formula, symmetry, system, method, calculated E_gap [eV]
Mn4GaAl, "Cmmm, No. 65", -1.2% biaxial strain in the (001) plane, DFT-PBEsol, 0.0
CuO, "Pca21, No. 29", on the lattice of SnO, DFT-r2SCAN, 0.0
In2Ga3BP6, "Pmm2, No. 25", on the lattice of In2Ga3BAs6, HISS, 1.5
BaMg2SeS2, Immm, "+3% uniaxial strain along [001], other dimensions held", HISS, 3.1